Calculations on Cd2RhNpO8 in Cmmm with HSE06 yield a computed lowest direct bandgap of 1.92 eV.

With r²SCAN, we obtain for Hf2RuPt in Cmcm a volume of 17.9 Å³/atom.